BaGaF5 (#4) was studied in DFT-r2SCAN, where its C44 equals 26.1 GPa, its C55 equals 25.7 GPa, its C66 equals 21.9 GPa, its C15 equals -0.6 GPa, its C25 equals -0.7 GPa and its C35 equals 2.2 GPa.
Dy2Ti2O5Se2 (#139) was studied in r2SCAN shifted to the HSE06 gap, where its refractive index for 589 nm light polarised normal to the c axis equals 2.70 and its refractive index nc at 589 nm equals 3.03.
Within DFT-r2SCAN, Ta5Nb4Sn2 (#2) is found to have a mean atomic volume of 18.8 Å³ per atom.
K2TlInCl6 (#146) was studied in r2SCAN+rVV10 shifted to the HSE06 gap, where its refractive index for 589 nm light polarised normal to the c axis equals 1.80 and its refractive index nc at 589 nm equals 1.78.
La2C (#64) was studied in r2SCAN+rVV10, where its mean atomic volume equals 27.5 Å³ per atom.
Within DFT-r2SCAN, ZrCu2Zn (#216) is found to have an unscreened intraband plasma energy of 4.01 eV, a lowest plasmon energy of 14.15 eV, a −ε1/ε2 at 633 nm of 0.09, a solar absorptance αs (opaque) of 48 %, a visible light transmission (VLT) through a 10 nm film of 37 % and an average interband ε₂ between 800 and 2500 nm of 29.
Sr2Au3ZnSb4 (#115) was studied in r2SCAN+rVV10, where its NN Au–Sb separation equals 2.64 Å, its NN Zn–Sb separation equals 2.78 Å and its NN Sr–Sb separation equals 3.59 Å.
Within DFT-r2SCAN, ordered Ba0.5Ca0.5SnO3 (#31) is found to have a mean net atomic charge of Ba from Bader analysis of 1.56 e, a mean net atomic charge of Ca from Bader analysis of 1.62 e, a mean net atomic charge of Sn from Bader analysis of 2.57 e and a mean net atomic charge of O from Bader analysis of -1.39 e.
MnNp2N3 (#71) was studied in DFT-r2SCAN, where its absolute local spin moment on Mn including SOC equals 2.47 μB, its absolute local spin moment on Np including SOC equals 2.67 μB and its total spin moment (SOC included) equals 3.54 μB per formula unit.
CsNaPbS2 (C2/m) was studied in DFT-HSE06, where its calculated direct band gap equals 2.64 eV, its calculated band-gap energy (incl. SOC) equals 2.20 eV and its calculated lowest direct energy gap with spin–orbit effects equals 2.42 eV.
C6H14Cl6N2Pt (#166) was studied in r2SCAN+rVV10, where its average Bader volume per N atom equals 8.2 Å³, its average Bader volume per H atom equals 5.0 Å³, its average Bader volume per Pt atom equals 14.2 Å³, its average Bader volume per C atom equals 7.9 Å³ and its average Bader volume per Cl atom equals 27.9 Å³.
Within r2SCAN+rVV10 shifted to the HSE06 gap, RbNaAg2Cl4 (I222) is found to have an a-axis refractive index at 589 nm of 1.86, a b-axis refractive index at 589 nm of 1.85 and a refractive index nc at 589 nm of 1.78.
Within r2SCAN+rVV10, hafnium molybdate (HfMo2O8) (#164) is found to have a pressure coefficient of the band gap dE_g/dP of -3.9 meV/GPa, a calculated change in band gap per unit volumetric strain of 0.03 eV, a calculated dE_g^dir/d ln V of 0.25 eV and a B of 8.6 GPa.
Sr2CuTe2F2 (P-4m2) was studied in DFT-r2SCAN, where its interband ε2 at 3 eV equals 0.41 and its interband ε2 at 5 eV equals 9.0.
La2YRh4Sb3 (#115) was studied in DFT-r2SCAN, where its free-carrier plasma frequency equals 2.65 eV, its vF,rms equals 3.07 ×10⁵ m/s, its ρ·λ equals 24.9 ×10⁻¹⁶ Ω m², its min. plasma freq. equals 2.55 eV, its maximum Drude plasma frequency equals 2.70 eV and its resistivity–mean free path product along the best axis equals 22.1 ×10⁻¹⁶ Ω m².
Within DFT-r2SCAN, Na2SbF6 (#136) is found to have an energy above hull (E_hull) of 104 meV/atom, a cohesive energy Ec of 3.78 eV/atom, a volumetric mass density of 3.51 g/cc and a formation energy per atom including spin-orbit coupling of -2.665 eV/atom.
Within DFT-r2SCAN, UIr2Zn20 (Fd-3m) is found to have an absolute local spin moment on U including SOC of 2.12 μB and a total spin moment (SOC included) of 2.24 μB per formula unit.
Within DFT-r2SCAN, TaW2B4 (Immm) is found to have a DOS at EF with SOC of 0.30 per eV per atom and an atomization energy per atom with SOC of 7.27 eV/atom.
Within DFT-r2SCAN, monoclinic Cu2SiS3 is found to have a Vzz at the Si nucleus of -3.36 ×10²¹ V/m² and a (Vxx − Vyy)/Vzz at the Si site of 0.66.
Within DFT-r2SCAN, KMo3Se3 (#176) is found to have a bulk modulus K of 35 GPa.
Within DFT-r2SCAN, Ca2Pd3AuGa4 (#115) is found to have an interband ε2 at 0.5 eV of 106, an interband ε2 at 0.75 eV of 64, an interband ε2 at 1 eV of 33, an interband ε2 at 1.25 eV of 22, an interband ε2 at 1.5 eV of 17 and an interband ε2 at 2 eV of 9.7.
Within DFT-r2SCAN, Bi2ZnPdO6 (R3) is found to have a valence-band hole effective mass within the ab plane of 4.0 m₀ and a hole effective mass along the c axis of 1.3 m₀.
The 119Sn Mössbauer spectrum of Sc6Mg5Sn (#65) was studied in DFT-r2SCAN, where its Sn isomer shift relative to CaSnO3 or SnO2 equals 1.76 mm/s, its Mössbauer quadrupole splitting of tin equals -0.11 mm/s, its Vzz at the Sn nucleus equals 1.32 ×10²¹ V/m² and its (Vxx − Vyy)/Vzz at the Sn site equals 0.26.
La2Pd4ZnGe3 (P-4m2) was studied in DFT-r2SCAN, where its C11 equals 173 GPa, its C12 equals 57.9 GPa, its C13 equals 107 GPa, its C33 equals 149 GPa, its C44 equals 40.1 GPa and its C66 equals 11.1 GPa.